DFT results

Formula & Case & Method & Remark & Quadrupole coupling C_Q of ¹⁷O [MHz] \\
\hline
amorphous InGaZnO$_4$ with a low mass density of 5.53 g cm⁻³ & O atom (bonded to 1 Ga and 2 Zn; 3.19 Å from the defect) at an O vacancy holding one H (charge +1; as H on metal; the missing O was bonded to 1 Ga and 2 Zn; nearest metals Zn at 2.1 Å, Ga at 2.2 Å, Zn at 2.5 Å, Zn at 3.3 Å and Ga at 3.8 Å) & LAK on r2SCAN geometries & such values missed their lab check; a learned potential made the glass; includes a lasting rearrangement of the glass & 4.95 \\